Calculated properties

CuAl3 [P-3m1], In substituting for Al (site 5 of 7), 2.08% In
functional: r2SCAN meta-GGA
DOS within ~0.4 eV of E_F: 0.342 states/eV per atom

Nb14TaSb [P4/mmm, tetragonal], neutral Nb vacancy (site 1 of 5), periodic cell with 32 atoms
functional: r2SCAN+SOC
DOS within ~0.4 eV of E_F: 1.063 states/eV per atom

PtCo4Fe3 [I4/mmm, tetragonal]
functional: DFT-LDA
DOS within ~0.4 eV of E_F: 0.970 states/eV per atom
degree of spin polarisation around E_F: -53.48 %
maximum local spin moment: 2.796 μ_B

ordered PtSe1.2Te0.8 [P-3m1, trigonal]
functional: TM
DOS within ~0.4 eV of E_F: 0.345 states/eV per atom

InTi3N [Cmmm, orthorhombic], substitutional S impurity at the N site, 1 in every 6 substituted
functional: HSE06 hybrid DFT
DOS within ~0.4 eV of E_F: 0.478 states/eV per atom

Al2CuNiRu2 [P4mm, tetragonal], neutral Ni-on-Cu antisite, periodic cell with 24 atoms
functional: DFT-LDA
DOS within ~0.4 eV of E_F: 0.949 states/eV per atom

ZrTiSi [P31m]
functional: SG4
DOS within ~0.4 eV of E_F: 0.774 states/eV per atom

PdGaV6 [Pm-3, cubic]
functional: DFT (PBEsol)
DOS within ~0.4 eV of E_F: 1.347 states/eV per atom

Cu6Mg6Ca [C2/m, monoclinic]
functional: r2SCAN meta-GGA
DOS within ~0.4 eV of E_F: 0.394 states/eV per atom

VTaSi2P2 [P4mm, tetragonal]
functional: GAM
DOS within ~0.4 eV of E_F: 0.243 states/eV per atom

Ga4InCu3Y2 [P-4m2, tetragonal]
functional: r2SCAN meta-GGA
DOS within ~0.4 eV of E_F: 0.339 states/eV per atom

InNb4Te4Se4 [F-43m, cubic]
functional: BEEF-vdW
DOS within ~0.4 eV of E_F: 0.632 states/eV per atom